DFT results

With r²SCAN, we obtain for tetragonal AgGaGeSe4 (I-4, no. 82) (uniaxially strained by -1.2% along [100]) an energy relative to the unstrained cell of 0.373 meV/atom and a uniaxial stress, positive in tension of -0.390 GPa.
Calculations on AgCuAl2 (I-4m2) with LDA yield a volume of 14.3 Å³/atom.
Calculations on orthorhombic Sc3VO4Br4 (Fmm2, no. 42) (3 GPa) with r2SCAN+D3(BJ)-ATM yield a computed band gap of 1.12 eV.
With PET-OMat-S (machine-learned potential), we obtain for trigonal TiMoN2 (P312, no. 149) a shear modulus (Hill average) of 181.9 GPa, a Young's modulus (Hill average) of 453.6 GPa, an elastic constant C11 of 470.8 GPa, an elastic constant C12 of 164.9 GPa, an elastic constant C13 of 200.4 GPa and an elastic constant C33 of 656.7 GPa.
With r²SCAN, we obtain for wurtzite beryllia (uniaxially strained by +1% along [1-100]) an energy relative to the unstrained cell of 0.888 meV/atom and a uniaxial stress, positive in tension of 4.147 GPa.
With optPBE-vdW, we obtain for trigonal Cd3Se2Te (P3m1, no. 156) a lowest optical phonon at the zone centre (negative if imaginary) of 27.97 cm⁻¹.
Calculations on cubic TiRuNiAl (F-43m, no. 216) (fixed HfRuNiAl cell) with HSE06 yield a net magnetic moment of 0.25 μB/atom.
Calculations on cubic IrPdCuGa (F-43m, no. 216) with rSCAN yield a formation energy of -0.35 eV/atom.